First-principles data

With SevenNet-l3i5 (machine-learned potential), we obtain for BaCuCoAs2 (F222) a Hill-averaged shear modulus G<sub>H</sub> of 17.87 GPa, an isotropic Young's modulus in the Voigt–Reuss–Hill (VRH) scheme of 48.64 GPa, a Poisson's ratio (Hill) of 0.361, an aggregate compressional wave velocity V<sub>P</sub> of 3.525 km/s, a S-wave velocity of the polycrystalline material of 1.646 km/s and a Debye temperature from elastic constants of 201.2 K.